DFT results

r²SCAN predicts that Na4PdU3N8 in C2/m, #12 has a heat of formation of -0.92 eV atom⁻¹. r2SCAN+rVV10 shifted to the HSE06 gap predicts that Cd4MnTe4Se in I-4 has a calculated excess of the optical onset over the energy gap of 0.03 eV, a direct absorption onset at α = 10 μm⁻¹ of 2.82 eV, a direct contribution to the absorption coefficient at 589 nm of 3.9 per μm and an ideal PCE at 0.5 μm absorber thickness (direct transitions only) of 24.7 %.